First-principles data

r²SCAN gives a neutral vacant Ta site (Va_Ta) (site 2 of 3) in Ta₃Nb₂TiC₆ (P1, No. 1) (24-atom host supercell) an average DOS within approximately ±0.4 eV of the Fermi level of 0.261 states/eV per atom.
SG4 gives V₃Mo₅N₈ (P-3m1, No. 164) an average DOS within approximately ±0.4 eV of the Fermi level of 0.477 states/eV per atom.
GAM predicts that MgYAl₄ (P-3m1, No. 164) has an average DOS within approximately ±0.4 eV of the Fermi level of 0.465 states/eV per atom.
r²SCAN predicts that a neutral Sr vacancy (site 2 of 3) in Sr9CaSi6 (C2/m) (32-atom cell) has an average DOS within approximately ±0.4 eV of the Fermi level of 0.572 states/eV per atom.